Crystal	Case	Theory	Remark	Result
gas-phase reaction Al(CH3CH(CH2)CH3)2Cl → Al(CH3CH(CH2)CH3)(CH3)Cl + CH3CHCH2	-	rev-vdW-DF2//PBE0-D3(BJ)	not checked against measurements	reaction enthalpy ΔrH at T = 298 K 74.6 kJ mol⁻¹
the gas-phase reaction C6H5NH2 + cyclo[OSiH2OSiH2OSiH2] → C6H5NHSiH2OSiH2OSiH2OH	second reactant: a molecular model of a siloxane ring of three Si; surface modeled: silica	PBE0-D3(BJ)//ωB97X-D3(BJ)	not checked against measurements	enthalpy change of the reaction at 298 K 2.4 kJ mol⁻¹
the gas-phase reaction ZrCpCl3 → ZrCpCl2 + Cl	-	PBE0-D3(BJ)	not checked against measurements	reaction enthalpy ΔrH at T = 298 K 455.6 kJ mol⁻¹; ΔS at 298 K and 1 bar 130 J/(mol K)
gas-phase reaction CHCF → CHC + F	-	r2SCAN-D4//PBE0-D3(BJ)	not checked against measurements	reaction enthalpy ΔrH at T = 298 K 539.2 kJ mol⁻¹
gas-phase reaction CH3CHCHCCH → CH2CCHCCH + H2	-	CCSD(T)//PBE0-D3(BJ)	not checked against measurements	reaction enthalpy ΔrH at T = 298 K 183.8 kJ mol⁻¹
gas-phase reaction PbEt2 → PbHEt + C2H4	-	PBE0-D3(BJ)	not checked against measurements	reaction enthalpy ΔHr at T = 298 K 114.6 kJ mol⁻¹; reaction entropy change at 298 K, 1 bar 153 J/(mol K)
bimolecular gas-phase exchange MoF5 + SiH2Cl2 → MoClF4 + SiH2ClF	-	CCSD(T)//ωB97X-D3(BJ)	not checked against measurements	enthalpy change of the reaction at 298 K -55.4 kJ mol⁻¹
gas-phase reaction Ti(NEtMe)(OMe)3 → Ti(NHMe)(OMe)3 + C2H4	-	ωB97M(2)//PBE0-D3(BJ)	not checked against measurements	reaction enthalpy ΔHr at T = 298 K 88.4 kJ mol⁻¹
gas-phase reaction SiH2Cl2 + H2O → SiHCl2(OH) + H2	-	CCSD(T)//PBE0-D3(BJ)	-	reaction enthalpy ΔHr at T = 298 K -99.7 kJ mol⁻¹
gas-phase reaction HfCl3(O2CH) → HfHCl3 + CO2	-	PBE0-D3(BJ)	not checked against measurements	reaction enthalpy ΔHr at T = 298 K 174.6 kJ mol⁻¹; reaction entropy change at 298 K, 1 bar 142 J/(mol K)
gas-phase reaction cyclo[C(CO)CHCHCHCH] → cyclo[CCHCHCHCH] + CO	-	r2SCAN+rVV10//PBE0-D3(BJ)	not checked against measurements	reaction enthalpy ΔrH at T = 298 K 336.3 kJ mol⁻¹
gas-phase reaction In(OEt)3 → InH(OEt)2 + MeCHO	-	CCSD(T)//PBE0-D3(BJ)	not checked against measurements	reaction enthalpy ΔHr at T = 298 K 76.1 kJ mol⁻¹
gas-phase reaction Ir(MeCp)(cod) → Ir(MeCp) + cod	cod: 1,5-cyclooctadiene	ωB97M-V//PBE0-D3(BJ)	not checked against measurements	reaction enthalpy ΔrH at T = 298 K 490.4 kJ mol⁻¹
the gas-phase reaction cyclo[C(CCH2)CHCHCHCH] → cyclo[C(CCH)CHCHCHCH] + H	-	PBE0-D3(BJ)	-	reaction enthalpy ΔrH at T = 298 K 339.0 kJ mol⁻¹; ΔS at 298 K and 1 bar 120 J/(mol K)
gas-phase reaction W(OEt)6 + H2O → W(OH)(OEt)5 + EtOH	-	ωB97M(2)//PBE0-D3(BJ)	not checked against measurements	reaction enthalpy ΔHr at T = 298 K 19.3 kJ mol⁻¹
gas-phase reaction CH2C(NH2)NH2 → CH2CNH2 + NH2	-	RPBE//PBE0-D3(BJ)	not checked against measurements	reaction enthalpy ΔrH at T = 298 K 379.9 kJ mol⁻¹
gas-phase reaction MoOF4 + cyclo[NHSiH2NHSiH2] → MoO(cyclo[NSiH2NHSiH2])F3 + HF	second reactant: a molecular model of a silazane ring of two Si; surface modeled: silicon nitride	r2SCAN-D4//ωB97X-D3(BJ)	not checked against measurements; a structure keeps a stray imaginary mode	enthalpy change of the reaction at 298 K 27.7 kJ mol⁻¹
the gas-phase ligand exchange TiI4 + AlH3 → TiHI3 + AlH2I	-	PBE0-D3(BJ)//ωB97X-D3(BJ)	not checked against measurements	enthalpy change of the reaction at 298 K 22.2 kJ mol⁻¹
gas-phase reaction Rh(tfac)3 + NH3 → Rh(NH2)(tfac)2 + Htfac	tfac: trifluoroacetylacetonato	ωB97M-V//PBE0-D3(BJ)	not checked against measurements	reaction enthalpy ΔHr at T = 298 K 155.5 kJ mol⁻¹; Gibbs free energy change of the reaction at 298 K and 1 bar 138 kJ mol⁻¹; Gibbs free energy change of the reaction at 500 K and 1 bar 124 kJ mol⁻¹; Gibbs free energy change of the reaction at 700 K and 1 bar 110 kJ mol⁻¹
insertion ScCl3(g) + SiH2(g) → Sc(SiH2Cl)Cl2(g)	-	PBE0-D3(BJ)//ωB97X-D3(BJ)	the same calculation in ωB97M-V missed its lab check on transition metals' reaction enthalpies; the bond is only partly broken in the product	enthalpy change of the reaction at 298 K -180.0 kJ mol⁻¹
gas-phase silylation reaction HfCl4 + SiH4 → Hf(SiH3)Cl3 + HCl	-	ωB97M-V//ωB97X-D3(BJ)	not checked against measurements	enthalpy change of the reaction at 298 K 201.7 kJ mol⁻¹; ΔG of reaction at 100 °C and 1 bar 193.4 kJ mol⁻¹; ΔG of reaction at 200 °C and 1 bar 191.5 kJ mol⁻¹; ΔG of reaction at 300 °C and 1 bar 189.4 kJ mol⁻¹; ΔG of reaction at 400 °C and 1 bar 187.3 kJ mol⁻¹
the gas-phase reaction CH3N(CH3)CHCHN(CH3)CH3 → CH3N(CH3)CCH + HN(CH3)2	-	r2SCAN+rVV10//PBE0-D3(BJ)	not checked against measurements	reaction enthalpy ΔrH at T = 298 K 172.9 kJ mol⁻¹
gas-phase reaction MoF3 → MoF2 + F	-	rev-vdW-DF2//PBE0-D3(BJ)	-	reaction enthalpy ΔrH at T = 298 K 568.0 kJ mol⁻¹
gas-phase reaction GaH2(OMe) → GaH + MeOH	-	r2SCAN-D4//PBE0-D3(BJ)	not checked against measurements	reaction enthalpy ΔHr at T = 298 K 147.0 kJ mol⁻¹